Computed values

When Mo2Se3Te5W2 (space group Cm) (at 8 GPa) is calculated with rev-vdW-DF2, the computed band gap is 0.36 eV.

We ran DFT-r2SCAN on Br2Cl4Rb2S (space group I4/mmm) and found that its volume is 28.9 Å³ per atom.

We ran MACE-MPA-0 (machine-learned potential) on Pt4P2O9 (space group Pnma) and found that its lowest optical phonon at the zone centre (negative if imaginary) is 25.18 cm⁻¹.

We ran MACE-MPA-0 (machine-learned potential) on Ge4HfNi2Ti (space group P4mm) and found that its bulk modulus is 123 GPa.

When borazine (BH2N) (at 0.5 GPa) is calculated with DFT (LDA), the computed smallest direct gap is 5.101 eV.

We ran PET-OMAD-S (machine-learned potential) on Ti3Co2Au3 (space group P-62m) (at 4 GPa) and found that its volume is 14.2 Å³ per atom.

When As2CaCu2Sr (space group P-3m1) is calculated with DFT-HSE06, the computed band gap is 0.53 eV.

When Fe2GaSi (space group P4/mmm) is calculated with PBEsol+SOC, the density of states within about 0.2 eV of the Fermi level is 0.911 states/eV per atom and the largest orbital moment on one atom, in size is 0.004 μB.

When Cl6GeSr (space group R-3m) is calculated with DFT-r2SCAN, the elastic constant C11 is 8.59 GPa, the elastic constant C12 is 4.49 GPa, the elastic constant C13 is 18.20 GPa, the elastic constant C33 is 77.06 GPa and the elastic constant C44 is 12.69 GPa.

When PtRuTa2 (space group Cmmm) is calculated with DFT-r2SCAN, the volume is 16.0 Å³ per atom.

We ran DFT-HSE06 on AsGaInP (space group P2221) and found that its density is 4.982 g/cm³ and its mean distance to the nearest neighbour is 2.460 Å.

When Pd3Sb (space group Pm-3m) is calculated with DFT-r2SCAN, the computed band gap is 0.00 eV.

When Hg3Pb2SeTe4 (space group Immm) is calculated with SevenNet-0 (machine-learned potential), the volume is 31.0 Å³ per atom.

We ran DFT-HSE06 on MgS7Zn6 (space group R3m) and found that its computed smallest direct gap is 3.438 eV and its median energy of the optical transitions is 7.612 eV.

We ran DFT-PBEsol on Hf3AlAs (space group Cmcm) and found that its lowest optical phonon at the zone centre (negative if imaginary) is 51.10 cm⁻¹.

When BePb3S4 (space group P-43m) is calculated with DFT-r2SCAN, the density of states within about 0.2 eV of the Fermi level is 0.051 states/eV per atom.

When GeNi3SiTi (space group P-6m2) is calculated with DFT-r2SCAN, the formation energy is -0.22 eV per atom.

We ran MACE-MPA-0 (machine-learned potential) on CrRhF6 (space group P-31c) and found that its elastic constant C44 is 60.54 GPa, its Poisson's ratio (Hill average) is 0.201, its longitudinal speed of sound in a polycrystal is 5.028 km/s, its transverse speed of sound in a polycrystal is 3.076 km/s and its elastic Debye temperature is 437.8 K.

When BiSbTe3 (space group Cc) is calculated with revTPSS (remark: doubtful: the gap is so narrow that the bands may be crossed or inverted), the computed smallest direct gap is 0.440 eV.

We ran SevenNet-l3i5 (machine-learned potential) on Hf4Cr2IrRh (space group P4/mmm) and found that its lowest optical phonon at the zone centre (negative if imaginary) is 33.98 cm⁻¹.

When AuH2KS2 (space group Pm) (on the lattice of RbAuH2S2) is calculated with DFT-r2SCAN, the computed band gap is 1.48 eV.

We ran r2SCAN+rVV10 on SSiTe (space group P2/m) and found that its volume is 23.1 Å³ per atom.

When W2SSe3 (space group P3m1) is calculated with rev-vdW-DF2, the elastic constant C33 is 50.72 GPa, the elastic constant C44 is 17.53 GPa and the Poisson's ratio (Hill average) is 0.201.

When C5H13Cl3N2Cd (space group P21) (on the lattice of C5H13Cl3N2Zn) is calculated with HLE17, the electron effective mass is 1.80 electron masses.

We ran DFT-PBEsol on Hf4Ni3Zn (space group P4/mmm) and found that its volume is 15.9 Å³ per atom.

When SSeSi (space group P4/mbm) is calculated with HISS+SOC, the computed band gap is 0.00 eV.

When SnO2 (space group P21) is calculated with DD-RSH-CAM, the computed smallest direct gap is 5.672 eV. As measured, SnO2 (P42/mnm) has a band gap of 3.6 eV (n-type).

When Cs2IrCl2Br4 (space group I4/mmm) is calculated with DFT-HSE06, the magnetic moment is 0.11 μB per atom.

We ran WC on AuCoIn4Sr2 (space group Amm2) and found that its density of states within about 0.2 eV of the Fermi level is 0.634 states/eV per atom.

When Zr3PdSi3 (space group C2/m) (+1.5% biaxial strain in the (001) plane) is calculated with DFT-PBEsol, the volume is 17.3 Å³ per atom.

We ran DFT-HSE06 on CuInSeS (space group P1) (P1 order with 58% unlike pairs) (remark: doubtful: it includes the strain energy of another functional's geometry) and found that its energy relative to the Cc order is 36.81 meV/atom.

When Ba3Ga2Ge2 (space group Immm) (-1.2% biaxial strain in the (001) plane) is calculated with DFT (LDA), the computed band gap is 0.00 eV.